ScGe2SbS5 [P3m1] by LDA → hole mass (harmonic mean over directions) 0.411 m_e
GeSn₂N₄ [P2₁/m, monoclinic], +1% uniaxial strain along [001] by AM05 → volume 15.6 Å³ per atom
Ti₂CdPb [Pmmm, orthorhombic], +1.5% biaxial strain in the (001) plane, other dimensions held by r2SCAN+rVV10 → density of states within about 0.2 eV of the Fermi level 0.725 states/eV per atom, mean Fermi velocity 3.450 10⁵ m/s, energy relative to the unstrained cell 6.154 meV/atom, mean in-plane stress, positive in tension 3.373 GPa
HfRuCoNi [F-43m, cubic] by PET-OMat-S (machine-learned potential) (remark: without LO-TO splitting) → highest zone-center phonon 166 cm⁻¹
normal spinel magnesium orthostannate by PBE → density 4.712 g/cm³, mean distance to the nearest neighbour 2.024 Å, lattice constant a 8.672 Å, shortest distance from Sn to another atom 1.993 Å; vs experiment: density = 4.74 g/cm³, a = 8.65 Å (spinel)
Mg3ZnO4 [R-3m] by PBEsol → calculated smallest direct gap 3.285 eV
Y₂AuO₄ [I4/mmm, tetragonal] by PBEsol → lattice constant a 4.034 Å, lattice constant c 11.44 Å, density 7.827 g/cm³, mean distance to the nearest neighbour 2.166 Å
willemite-II Si3N4 [I-43d] by HSE06@PBE → calculated band gap 5.56 eV; vs experiment: Si3N4 (amorphous): band gap = 5.0 eV (approximate value)
Hf₂Ni₃Si₄ [Cmce, orthorhombic], +3% biaxial strain in the (001) plane by optB88-vdW → density of states within about 0.4 eV of the Fermi level 0.434 states/eV per atom, energy relative to the unstrained cell 21.58 meV/atom, mean in-plane stress, positive in tension 7.875 GPa
Al6PAs3Sb2 [Cm] by LDA (remark: doubtful) → hole mass (harmonic mean over directions) 0.354 m_e
Mo₃ReSe₈ [Pmm2, orthorhombic] by r2SCAN+rVV10 → density 7.446 g/cm³, mean distance to the nearest neighbour 2.514 Å, lattice constant a 3.287 Å, lattice constant b 13.09 Å, lattice constant c 5.734 Å, mean distance from the Se site to its 3 nearest neighbours 2.527 Å
AgBGe [P63/mmc] by PBEsol → density 7.220 g/cm³, mean distance to the nearest neighbour 2.316 Å, lattice constant a 3.517 Å, lattice constant c 8.213 Å, mean distance from the Ge site to its 3 nearest neighbours 2.031 Å